Computed values

r²SCAN predicts that SrGaGe (space group P-6m2) has a K_0 of 51 GPa. r²SCAN gives RhSn2 (space group Fm-3m) a K_0 of 115 GPa.